orthorhombic PtGeSe (Pca21) by r2SCAN+rVV10 => ΔEf -0.62 eV/atom
tetragonal Nb5Ir13Pd2 (I4/mmm) by r²SCAN => ΔEf -0.61 eV/atom